Crystal & Symmetry & Theory & Net magnetic moment [μB per atom] \\
\hline
CsCl-type RhSc & - & DFT-PBE & 0.00 \\
Mn₂CaO₅ & C2/m & r2SCAN+U & 0.00 \\